{"formula": "BaPt4B4", "sg": "I4/m", "case": "Al_B defect, 1 of 12 replaced", "xc": "HSE06", "substitutional energy [eV]": -0.61}
{"formula": "Pd7AgSe2", "sg": "I4/mmm", "case": "neutral Pd vacancy (12-fold site), 30-atom cell, from the pure elements", "xc": "SG4", "remark": "doubtful: it includes the strain energy of another functional's geometry", "energy of formation [eV]": 1.62}
{"formula": "Ir3B2", "sg": "Fdd2", "xc": "r2SCAN", "DOS within ~0.4 eV of E_F [states/eV per atom]": 0.533}
{"formula": "Hf4Mn", "sg": "I4/m", "xc": "r2SCAN", "DOS within ~0.4 eV of E_F [states/eV per atom]": 0.900}